Calculated properties

According to r2SCAN+rVV10, La$_2$OBr$_3$ (C2/m, #12) has a hole effective mass along b of 5.0 m0.
At the HSE06 level, K$_4$HCl$_2$F (P2/m, #10) shows a calculated E$_g$ (direct) of 5.68 eV and a calculated energy gap including spin-orbit interaction of 5.36 eV.